MoP2Pd in #194 | DFT (r2SCAN) | permittivity at 633 nm (ε1) 11 | permittivity at 633 nm (ε2) 22
AlLaPtZn2 in #44 | DFT (r2SCAN) | permittivity at 633 nm (ε1) -7.5 | permittivity at 633 nm (ε2) 11
Mn3RhV4 in #123 | DFT (r2SCAN) | permittivity at 633 nm (ε1) -0.93 | permittivity at 633 nm (ε2) 21
Au6PtSc2 in #12 | DFT (r2SCAN) | permittivity at 633 nm (ε1) 1.4 | permittivity at 633 nm (ε2) 18
Co2HfGe in Fm-3m | DFT (r2SCAN) | permittivity at 633 nm (ε1) 25 | permittivity at 633 nm (ε2) 12
Ba7Al13 in P-3m1 | DFT (r2SCAN) | permittivity at 633 nm (ε1) 0.29 | permittivity at 633 nm (ε2) 20
Tl3O4 in Fd-3m | DFT (r2SCAN) | permittivity at 633 nm (ε1) 2.4 | permittivity at 633 nm (ε2) 1.0
CaP4Rh6 in #187 | DFT (r2SCAN) | permittivity at 633 nm (ε1) 8.0 | permittivity at 633 nm (ε2) 21
Ca2RuSn3 in #194 | DFT (r2SCAN) | permittivity at 633 nm (ε1) 5.6 | permittivity at 633 nm (ε2) 31
AgCa3Ga3Sn2 in #189 | DFT (r2SCAN) | permittivity at 633 nm (ε1) -9.4 | permittivity at 633 nm (ε2) 33
N2SiTi4Zn in #187 | DFT (r2SCAN) | permittivity at 633 nm (ε1) -0.43 | permittivity at 633 nm (ε2) 17
BaMn2NdO5 in #123 | r2SCAN+U | permittivity at 633 nm (ε1) 3.4 | permittivity at 633 nm (ε2) 0.18
HfPt7Si2 in #139 | DFT (r2SCAN) | permittivity at 633 nm (ε1) 12 | permittivity at 633 nm (ε2) 27
Au5Pd5Y2 in #12 | DFT (r2SCAN) | permittivity at 633 nm (ε1) -0.19 | permittivity at 633 nm (ε2) 19
AsCu6 in #166 | DFT (r2SCAN) | permittivity at 633 nm (ε1) -3.8 | permittivity at 633 nm (ε2) 21
IrSe4Y5 in #139 | DFT (r2SCAN) | permittivity at 633 nm (ε1) 2.4 | permittivity at 633 nm (ε2) 4.9